When the reaction HfCp(NMe2)3 → Hf(C5H5)(NMe2)2* + NMe2* (HfCp(NMe2)3 = (cyclopentadienyl)tris(dimethylamido)hafnium) on bare TiN(100) (1.16 nm² cell) is calculated with r²SCAN+rVV10 (remark: crowded by its periodic images), the net Bader charge of the reacting Ti atom at the TS is 1.86 e and the net Bader charge of the reacting Hf atom at the TS is 2.08 e.